Simulation summary

Within DFT (PBEsol), a neutral vacancy on the oxygen sublattice (V_O) in Ag5Pb2O6 [P-31m] (26-site supercell, all Δμ = 0 relative to the elemental phases) is found to have a ΔE_f of 1.99 eV.

Within r2SCAN meta-GGA, a neutral vacancy on the scandium sublattice (V_Sc) in rocksalt scandium nitride (32-atom supercell, Sc-rich conditions) is found to have a ΔE_f of 10.15 eV.

A neutral N vacancy (5-fold site) in Ca3BN3 [P4/mmm] (28-atom cell, from the pure elements) was studied in r2SCAN meta-GGA (remark: doubtful: it includes the strain energy of another functional's geometry), where its ΔE_f equals 4.46 eV.

Within DFT (PBEsol), a neutral O vacancy (site 2 of 5) in In2GeSiO7 [Cm] (33-atom cell, from the pure elements) is found to have a ΔE_f of 3.44 eV.

Neutral silicon on the germanium site (Si_Ge) in Si2CGe [P-4m2] (-1% biaxial strain in the (001) plane of the ordered structure, 32-atom supercell, referenced to the pure elements) was studied in DFT (PBE), where its ΔE_f equals -0.25 eV.

Within PET-OMat-S (machine-learned potential), neutral gallium on the arsenic site (Ga_As) in GaBPAs [R3m] (28-site supercell, all Δμ = 0 relative to the elemental phases) is found to have a ΔE_f of 0.77 eV.

Within PBE+D3(BJ), a neutral vacancy on the niobium sublattice (V_Nb) in niobium disulfide (NbS2) [P63/mmc] (24-atom supercell, Nb-rich conditions) is found to have a ΔE_f of 5.86 eV.

A neutral antimony interstitial (Sb_i) in Zr4GeSb7 [Pm] (24-site supercell, all Δμ = 0 relative to the elemental phases) was studied in DFT-LDA (remark: doubtful: it includes the strain energy of another functional's geometry), where its ΔE_f equals 4.38 eV.

A neutral vacancy on the nitrogen sublattice (V_N) (next to 1 Al, 4 Sc and 1 Y) in YSc6AlN8 [C2/m] (32-site supercell, all Δμ = 0 relative to the elemental phases) was studied in SevenNet-l3i5 (machine-learned potential), where its ΔE_f equals 3.28 eV.

Within AM05, the neutral hydrogen interstitial (H_i) in CaPbTe2 [P4/mmm] (32-site supercell, all Δμ = 0 relative to the elemental phases) (remark: doubtful: it includes the strain energy of another functional's geometry) is found to have a ΔE_f of 1.29 eV.

A neutral Li vacancy in LiIrGa2 [I4/mmm] (under +1.5% of biaxial strain in the (001) plane, 32-atom cell, from the pure elements) was studied in PET-OMAD-S (machine-learned potential), where its ΔE_f equals 0.81 eV.

The neutral lithium interstitial (Li_i) in ordered AlP0.5As0.5 [R3m] (28-site supercell, all Δμ = 0 relative to the elemental phases) was studied in PBE+D3 (remark: doubtful: it includes the strain energy of another functional's geometry), where its ΔE_f equals 0.32 eV.

A neutral vacancy on the antimony sublattice (V_Sb) (site 2 of 3) in BiSb3Te6 [Cm] (30-site supercell, all Δμ = 0 relative to the elemental phases) was studied in SevenNet-l3i5 (machine-learned potential), where its ΔE_f equals 1.11 eV.

A neutral vacancy on the tungsten sublattice (V_W) in ordered W0.5Mo0.5C [Pmm2] (32-site supercell, all Δμ = 0 relative to the elemental phases) was studied in DFT-LDA (remark: doubtful: it includes the strain energy of another functional's geometry), where its ΔE_f equals 6.94 eV.

The neutral oxygen interstitial (O_i) in fluorite calcium fluoride (24-atom supercell, Ca-rich conditions) was studied in MACE-MPA-0 (machine-learned potential), where its ΔE_f equals 2.98 eV.

Within r2SCAN+D4, a neutral vacancy on the lithium sublattice (V_Li) in α-lithium aluminate (-0.75% biaxial strain in the (0001) plane (cubic {111}), 28-atom supercell, referenced to the pure elements) (remark: doubtful: it includes the strain energy of another functional's geometry) is found to have a ΔE_f of 5.53 eV.

Within optB88-vdW, a neutral vacancy on the tellurium sublattice (V_Te) in Cu3TeS3Cl [R3m] (32-site supercell, all Δμ = 0 relative to the elemental phases) (remark: doubtful: it includes the strain energy of another functional's geometry) is found to have a ΔE_f of 1.37 eV.

The neutral hydrogen interstitial (H_i) in tetratantalum hafnium pentacarbide (HfTa4C5) [C2/m] (30-site supercell, all Δμ = 0 relative to the elemental phases) was studied in DFT (PBE) (remark: doubtful: it includes the strain energy of another functional's geometry), where its ΔE_f equals 1.99 eV.

A neutral Zr vacancy in ZrSe2 [Pca21] (24-atom cell, Se-rich) was studied in PET-OMAD-S+D3(BJ) (machine-learned potential), where its ΔE_f equals 1.97 eV.

A neutral vacancy on the selenium sublattice (V_Se) (next to 3 Mo) in NbMoSe4 [P-6m2] (24-site supercell, all Δμ = 0 relative to the elemental phases) was studied in DFT (PBE) (remark: doubtful: it includes the strain energy of another functional's geometry), where its ΔE_f equals 3.00 eV.

A neutral Re vacancy (site 3 of 3) in Re7B3 [P63mc] (40-atom cell, Re-rich) was studied in r2SCAN meta-GGA, where its ΔE_f equals 2.04 eV.

Within r2SCAN meta-GGA, neutral germanium on the ruthenium site (Ge_Ru) (next to 1 Ge, 6 Ru and 6 Si) in ordered RuGe0.25Si0.75 [R3] (32-site supercell, all Δμ = 0 relative to the elemental phases) (remark: doubtful: it includes the strain energy of another functional's geometry) is found to have a ΔE_f of 2.92 eV.

A neutral vacancy on the hafnium sublattice (V_Hf) (next to 4 C and 2 N) in Hf3CN2 [I4/mmm] (30-site supercell, all Δμ = 0 relative to the elemental phases) was studied in DFT (PBE), where its ΔE_f equals 5.21 eV.

The neutral carbon interstitial (C_i) in Sr2CrO4Cl [Pbcm] (32-site supercell, all Δμ = 0 relative to the elemental phases) was studied in DFT (PBEsol), where its ΔE_f equals 4.15 eV.